Calculated properties

Compound & Symmetry & Method & net spin moment [μB per atom] \\
\hline
AlB2-type CrB2 & P6/mmm & DFT (PBE) & 0.40 \\